Computed values

Calculations on orthorhombic Ga5Sc3 (space group Cmcm, No. 63) with DFT (r2SCAN) yield a dNN(Ga–Ga) of 2.61 angstrom and a nearest-neighbour Sc–Ga distance of 2.72 angstrom.

Calculations on tetragonal Al2PtV (space group P4/mmm, No. 123) with DFT (r2SCAN) yield a nearest-neighbour Pt–Al distance of 2.68 angstrom and a nearest-neighbour V–Al distance of 2.68 angstrom.

With r2SCAN+rVV10, we obtain for Ru(HF2)F4 (space group P-1) a nearest-neighbour H–F distance of 1.14 angstrom and a nearest-neighbour Ru–F distance of 1.84 angstrom.

With r2SCAN+rVV10, we obtain for Sr2Ag2SbP (space group P-6m2) a nearest-neighbour Ag–P distance of 2.65 angstrom, a nearest-neighbour Ag–Sb distance of 2.65 angstrom and a nearest-neighbour Sr–Ag distance of 3.32 angstrom.